Crystal & Symmetry & System & Functional & Remark & Result \\
\hline
cubic RuAl & #221 & nitrogen trapped by the ruthenium vacancy, 2 Al and 3 Ru around the nitrogen atom & DFT-r2SCAN & not checked against measurements & binding energy of interstitial N to the vacancy (positive if they attract, without zero-point energy) 0.34 eV; binding energy of interstitial N to the vacancy (positive if they attract, with zero-point energy) 0.34 eV \\
organosilicate glass (SiCOH) with CH2 as a quarter of its bridges (modelled as Si32C16O48H32) & - & one CO2 molecule, at one cell's bottleneck, in a ring of 8 Si and 8 O atoms, centred 2.13 Å from the nearest atom of the undisturbed glass, closest contact O to H 2.10 Å & transition-state theory on r2SCAN+rVV10 & not checked against measurements; the glass is a bond-switching model; uncertain by an order of magnitude or more; a real film may be far more permeable & log10 of the permeability in mol/(m s Pa) (that cell's, dilute gas, 200 °C) -16.6; log10 of the permeability in mol/(m s Pa) (that cell's, dilute gas, 400 °C) -16.1 \\
selenium–xenon neutral-atom pair in isolation & - & zero of energy at infinitely separated atoms, lowest electronic state obtained & scalar-relativistic ωB97M-V & not checked against measurements & interaction energy (0.7 Å apart) 910.9 eV; interaction energy (0.8 Å apart) 555.4 eV; interaction energy (0.9 Å apart) 347.7 eV; interaction energy (1 Å apart) 226.6 eV; interaction energy (1.1 Å apart) 152.5 eV; interaction energy (1.2 Å apart) 104.4 eV \\
self-trapped holes (a peroxide at charge +2) in amorphous In-Ga-Zn oxide (In:Ga:Zn = 4:2:3) & - & on atoms within a few Å of an O site at the top of the valence band, originally bonded to Zn at 1.93 Å, Zn at 2.02 Å, In at 2.06 Å, Fermi level at the conduction band minimum, against the perfect film & HSE06 (relaxed in HSE06) & a learned potential made the glass; not checked against measurements, and a related check on crystals missed; one site in one model & formation energy (charge +2) 2.89 eV; formation energy (charge +1) 1.57 eV \\
amorphous 4:1:1 indium-gallium-zinc oxide & - & In atom (bonded to 6 O; 3.41 Å from the defect) at interstitial H (charge -1; as H on metal; nearest metals Zn at 1.7 Å, In at 2.3 Å, In at 2.4 Å, In at 2.5 Å and In at 3.0 Å) & DFT-r2SCAN & not checked against measurements; a learned potential made the glass; usually not the lowest form at this charge; includes a lasting rearrangement of the glass; without the cell's charged background, about 0.2 eV higher per unit of positive charge; with the core hole its sign may differ & initial-state In 1s binding-energy shift (relative to its element's mean in the defect-free film) 0.17 eV; initial-state In 1s binding-energy shift (relative to the same atom without the defect) 0.20 eV \\
amorphous carbon-doped silicon oxide (SiCOH) with a methyl/Si molar ratio of two thirds (represented by Si$_{27}$C$_{18}$O$_{45}$H$_{54}$) & - & reaction Si-CH3 + NH3 → Si-NH2 + CH4 of one molecule with one Si-CH3 bond, at one 1.83 Å bond picked for a low transition state, with the attacked Si bonded to 3 O and 1 C, and the leaving C to 3 H and 1 Si at angles of 110°, 110° and 113° to the bond, before the molecule comes & r2SCAN+rVV10 & the glass is a bond-switching model & Bader charge of the attacked Si 3.16 e; Bader charge of the leaving C -0.77 e \\
bare Ru(0001) slab & - & Ru atom (bonded to 7 C, and to 3 Ru of the surface) of intact adsorbed tricarbonyl(2,3-dimethylbutadiene)ruthenium, adsorption density 0.99 nm⁻² & PBEsol ΔSCF on r2SCAN+rVV10 geometries & its lab check passed, but had no case like this; at best metastable, as a reacted form is lower; less sure for a transition metal in a compound & core-level Ru 3d5/2 binding energy (from the Fermi level, calibrated to one measured line) 280.51 eV; core-level Ru 3d5/2 binding-energy shift (relative to the substrate's own line) 0.51 eV \\
gas-phase dissociative electron attachment e⁻ + nPrCOOH → nPr⁻ + HOCO & - & parent molecule: butyric acid & B2GP-PLYP-D3(BJ)//ωB97X-D3(BJ) & not checked against measurements & thermochemical threshold energy at 0 K 4.06 eV \\
wurtzite ZnO & P63mc & vacancy of O next to a vacancy of O, charge +1, spin 1/2, about C1 symmetry & r2SCAN on HSE06 geometries & this charge is never the stable one & net spin on all the O atoms 0.34 electrons; net spin on all the Zn atoms 0.66 electrons \\
a-SiOC (9 at.% C, H-free, Si$_{42}$C$_{10}$O$_{64}$ supercell) & - & reaction Si-O + H2 → Si-H + H-O of one molecule with one Si-O bond, reactant complex, for one Si–O bond (1.7 Å, Si–O–Si angle 125°) chosen for a low-lying TS, with 3 O and 1 C around the attacked Si and 2 Si around the leaving O & r2SCAN+rVV10 & the glass is a bond-switching model & distance from the attacked Si to the leaving O 1.70 Å; distance from the attacked Si to the molecule's attacking H 3.77 Å; distance from the molecule's attacking H to the transferred H 0.75 Å; distance from the leaving O to the transferred H 2.96 Å \\
alpha-quartz SiO$_2$ & #154 & point defect $\mathrm{Nb_{Si}}$, charge -1, spin 1, about C2 symmetry, nucleus: Nb with 4 O at 1.97 to 2.02 Å, part of the defect and with the most spin & DFT-HSE06 & transition-metal guests' couplings missed their lab check; much of the isotropic part may be the PAW potential's error; the PAW potential put a test molecule's isotropic part far off; the orbital term is left out, and may be large & principal ⁹³Nb hyperfine value (smallest in size) -7.58 MHz; principal ⁹³Nb hyperfine value (middle in size) 49.3 MHz; principal ⁹³Nb hyperfine value (largest in size) -51.1 MHz; core-polarization part of the isotropic ⁹³Nb hyperfine coupling -42.8 MHz \\
surface dissociation step CH$_3$CN* + * → CH$_2$CN* + H* on Al/Co-terminated CoAl(110) & - & - & rev-vdW-DF2 & this method missed its lab check & activation barrier from the adsorbed reactant 1.41 eV; energy of the transition state relative to the gas-phase reactant -0.76 eV \\